First-principles data

1. gaseous Co(CF3)(CO)3, name: tricarbonyl(trifluoromethyl)cobalt: ωB97M-V//ωB97X-D3(BJ) (remark: a ground state's spin is unsure) Co 3d character of the vertically ionized orbital 88 %, Co 4s character of the vertically ionized orbital 8 %, r_rms of the orbital vacated on vertical ionisation 0.9 Å